Calculated properties

compound; space group; system; method; average nearest-neighbour interatomic distance [angstrom]; film thickness (nucleus to nucleus) [angstrom]; separation of the closest pair of atoms [angstrom]
Ta2PtAl3; P63/mmc; (10-10) surface, 8.9 Å film; r²SCAN; 2.598; 7.768; 2.396